GaN, point defect Pt$_{\mathrm{i}}$, charge +1, spin 1/2, about C1 symmetry, nucleus: Ga with 4 N at 1.90 to 1.95 Å, 3.63 Å from the atom with the most spin / PBEsol on HSE06 geometries / ⁶⁹Ga quadrupolar coupling constant C$_Q$: -7.77 MHz / integrated spin magnetization in the atom's Voronoi volume: 0.005 electrons